First-principles data

[SevenNet-0 (machine-learned potential)] chromium iron telluride (CrFeTe2) (P-3m1, trigonal): K0 = 32 GPa
[SevenNet-0 (machine-learned potential)] Cd3MgZn2S4Se2 (P3m1, trigonal): K0 = 53 GPa